Relaxed structures from a DFT study of Si2Cl6 adsorbed on Si-terminated Mo3Si(110) precovered with 5.9 Br per nm²

They can include metastable forms and reference structures, such as a clean host or a free molecule. Learned potentials proposed many of the starting structures, and made any amorphous part.

A slab (Br8Cl6Mo48Si26), relaxed in rev-vdW-DF2 with the first 32 atoms held:
88
Lattice="11.9807 0 0 -3.9936 11.2955 0 0 0 27.5" pbc="T T F"
Si 5.99 0 6
Si 9.984 1.412 6
Si 1.997 2.824 6
Si 5.99 4.236 6
Si -1.997 5.648 6
Si 1.997 7.06 6
Si 5.99 8.472 6
Si -1.997 9.884 6
Mo 0.499 0.706 6.865
Mo 3.494 0.706 6.865
Mo -0.499 3.53 6.865
Mo 8.486 3.53 6.865
Mo 4.493 6.354 6.865
Mo 7.488 6.354 6.865
Mo 0.499 9.178 6.865
Mo 3.494 9.178 6.865
Mo 7.987 0.706 7.729
Mo 5.99 2.118 7.729
Mo 3.994 3.53 7.729
Mo 1.997 4.942 7.729
Mo 0 6.354 7.729
Mo -1.997 7.766 7.729
Mo 7.987 9.178 7.729
Mo 5.99 10.589 7.729
Mo 1.498 2.118 8.594
Mo 10.483 2.118 8.594
Mo 6.489 4.942 8.594
Mo 9.485 4.942 8.594
Mo 2.496 7.766 8.594
Mo 5.491 7.766 8.594
Mo -1.498 10.589 8.594
Mo 1.498 10.589 8.594
Si 11.974 -0.001 9.437
Si 3.992 1.419 9.437
Si 7.981 2.824 9.438
Si -0.001 4.243 9.437
Si 3.987 5.647 9.437
Si 7.985 7.066 9.438
Si -0.006 8.471 9.437
Si 3.992 9.89 9.437
Mo 9.418 0.628 10.327
Mo 6.541 0.795 10.328
Mo 5.424 3.452 10.328
Mo 2.548 3.618 10.327
Mo 1.432 6.275 10.327
Mo -1.446 6.441 10.326
Mo -2.563 9.099 10.327
Mo 6.541 9.267 10.328
Mo 1.994 0.708 11.121
Mo -0.001 2.122 11.122
Mo 9.981 3.532 11.124
Mo 7.986 4.945 11.124
Mo 5.988 6.354 11.124
Mo 3.993 7.768 11.123
Mo 1.995 9.178 11.122
Mo 0 10.594 11.12
Mo 4.388 1.947 12.112
Mo 7.611 2.274 12.111
Mo 0.394 4.773 12.112
Mo 3.622 5.097 12.111
Mo 8.382 7.595 12.112
Mo -0.37 7.919 12.104
Mo 4.386 10.417 12.111
Mo 7.611 10.747 12.11
Si 5.989 0.053 12.7
Si 9.931 1.401 12.696
Si 1.993 2.878 12.698
Si 5.94 4.218 12.699
Si -1.996 5.703 12.701
Si 1.949 7.042 12.698
Si 5.989 8.525 12.7
Si -2.051 9.875 12.692
Br 11.081 0.481 14.627
Br 3.239 2.082 14.629
Br 7.096 3.29 14.634
Br -0.728 4.927 14.636
Br 3.125 6.099 14.625
Br 7.252 7.751 14.631
Br -0.87 8.96 14.6
Br 3.265 10.556 14.625
Cl 1.411 7.981 17.282
Cl -2.965 10.332 17.388
Cl 0.705 11.248 17.443
Cl -2.263 7.071 17.678
Si 0.417 9.428 18.341
Si -1.898 8.936 18.445
Cl 1.186 9.493 20.238
Cl -2.511 8.983 20.398

A slab (Br8Cl6Mo48Si26), relaxed in rev-vdW-DF2 with the first 32 atoms held:
88
Lattice="11.9807 0 0 -3.9936 11.2955 0 0 0 27.5" pbc="T T F"
Si 5.99 0 6
Si 9.984 1.412 6
Si 1.997 2.824 6
Si 5.99 4.236 6
Si -1.997 5.648 6
Si 1.997 7.06 6
Si 5.99 8.472 6
Si -1.997 9.884 6
Mo 0.499 0.706 6.865
Mo 3.494 0.706 6.865
Mo -0.499 3.53 6.865
Mo 8.486 3.53 6.865
Mo 4.493 6.354 6.865
Mo 7.488 6.354 6.865
Mo 0.499 9.178 6.865
Mo 3.494 9.178 6.865
Mo 7.987 0.706 7.729
Mo 5.99 2.118 7.729
Mo 3.994 3.53 7.729
Mo 1.997 4.942 7.729
Mo 0 6.354 7.729
Mo -1.997 7.766 7.729
Mo 7.987 9.178 7.729
Mo 5.99 10.589 7.729
Mo 1.498 2.118 8.594
Mo 10.483 2.118 8.594
Mo 6.489 4.942 8.594
Mo 9.485 4.942 8.594
Mo 2.496 7.766 8.594
Mo 5.491 7.766 8.594
Mo -1.498 10.589 8.594
Mo 1.498 10.589 8.594
Si 11.974 -0.001 9.438
Si 3.992 1.418 9.438
Si 7.98 2.823 9.436
Si -0.002 4.243 9.437
Si 3.987 5.648 9.438
Si 7.986 7.066 9.436
Si -0.007 8.471 9.436
Si 3.991 9.89 9.438
Mo 9.417 0.626 10.329
Mo 6.54 0.795 10.328
Mo 5.423 3.453 10.326
Mo 2.547 3.619 10.327
Mo 1.431 6.276 10.327
Mo -1.445 6.442 10.326
Mo -2.561 9.099 10.327
Mo 6.541 9.266 10.327
Mo 1.994 0.707 11.124
Mo 0 2.122 11.122
Mo 9.981 3.531 11.121
Mo 7.985 4.944 11.122
Mo 5.987 6.355 11.123
Mo 3.993 7.769 11.124
Mo 1.993 9.176 11.123
Mo -0.003 10.591 11.123
Mo 4.386 1.952 12.111
Mo 7.612 2.279 12.11
Mo 0.396 4.773 12.112
Mo 3.619 5.096 12.112
Mo 8.382 7.591 12.108
Mo -0.37 7.923 12.111
Mo 4.387 10.417 12.111
Mo 7.613 10.742 12.109
Si 5.981 0.054 12.694
Si 9.929 1.403 12.693
Si 1.996 2.879 12.7
Si 5.938 4.219 12.699
Si -1.998 5.699 12.696
Si 1.946 7.042 12.699
Si 5.992 8.526 12.701
Si -2.048 9.866 12.7
Br 11.066 0.493 14.619
Br 3.257 2.088 14.636
Br 7.105 3.291 14.632
Br -0.744 4.915 14.631
Br 3.113 6.129 14.634
Br 7.286 7.728 14.619
Br -0.874 8.908 14.621
Br 3.234 10.588 14.624
Cl -2.557 11.004 17.192
Cl 5.229 9.096 17.294
Cl 8.873 7.846 18.151
Cl 9.853 0.915 18.336
Si -3.448 9.815 18.604
Si 6.217 10.224 18.689
Cl -2.635 10.247 20.434
Cl 5.527 9.722 20.551

A slab (Br8Cl6Mo48Si26), relaxed in rev-vdW-DF2 with the first 32 atoms held:
88
Lattice="11.9807 0 0 -3.9936 11.2955 0 0 0 27.5" pbc="T T F"
Si 5.99 0 6
Si 9.984 1.412 6
Si 1.997 2.824 6
Si 5.99 4.236 6
Si -1.997 5.648 6
Si 1.997 7.06 6
Si 5.99 8.472 6
Si -1.997 9.884 6
Mo 0.499 0.706 6.865
Mo 3.494 0.706 6.865
Mo -0.499 3.53 6.865
Mo 8.486 3.53 6.865
Mo 4.493 6.354 6.865
Mo 7.488 6.354 6.865
Mo 0.499 9.178 6.865
Mo 3.494 9.178 6.865
Mo 7.987 0.706 7.729
Mo 5.99 2.118 7.729
Mo 3.994 3.53 7.729
Mo 1.997 4.942 7.729
Mo 0 6.354 7.729
Mo -1.997 7.766 7.729
Mo 7.987 9.178 7.729
Mo 5.99 10.589 7.729
Mo 1.498 2.118 8.594
Mo 10.483 2.118 8.594
Mo 6.489 4.942 8.594
Mo 9.485 4.942 8.594
Mo 2.496 7.766 8.594
Mo 5.491 7.766 8.594
Mo -1.498 10.589 8.594
Mo 1.498 10.589 8.594
Si 11.974 -0.001 9.438
Si 3.992 1.418 9.438
Si 7.981 2.823 9.437
Si -0.002 4.243 9.437
Si 3.987 5.648 9.437
Si 7.986 7.066 9.438
Si -0.007 8.471 9.437
Si 3.992 9.891 9.436
Mo 9.419 0.628 10.327
Mo 6.542 0.796 10.329
Mo 5.425 3.452 10.326
Mo 2.547 3.618 10.326
Mo 1.43 6.274 10.329
Mo -1.447 6.443 10.327
Mo -2.563 9.1 10.327
Mo 6.541 9.266 10.328
Mo 1.993 0.707 11.124
Mo -0.001 2.121 11.124
Mo 9.982 3.531 11.124
Mo 7.986 4.944 11.124
Mo 5.988 6.354 11.123
Mo 3.994 7.77 11.121
Mo 1.993 9.18 11.121
Mo -0.004 10.592 11.123
Mo 4.387 1.952 12.111
Mo 7.619 2.279 12.111
Mo 0.391 4.768 12.113
Mo 3.622 5.095 12.105
Mo 8.381 7.595 12.112
Mo -0.377 7.923 12.111
Mo 4.389 10.42 12.109
Mo 7.611 10.743 12.113
Si 5.981 0.054 12.695
Si 9.935 1.395 12.698
Si 1.996 2.877 12.7
Si 5.94 4.217 12.699
Si -1.997 5.703 12.699
Si 1.943 7.053 12.69
Si 5.989 8.526 12.701
Si -2.05 9.868 12.698
Br 11.088 0.468 14.635
Br 3.26 2.106 14.637
Br 7.121 3.266 14.625
Br -0.722 4.926 14.635
Br 3.093 6.114 14.603
Br 7.254 7.727 14.63
Br -0.891 8.943 14.632
Br 3.24 10.579 14.617
Cl 5.427 5.206 17.238
Cl 1.685 8.22 17.297
Cl 4.94 8.976 17.505
Cl 2.293 4.533 18.192
Si 3.393 7.97 18.4
Si 3.948 5.68 18.575
Cl 3.079 8.74 20.271
Cl 4.626 5.291 20.468
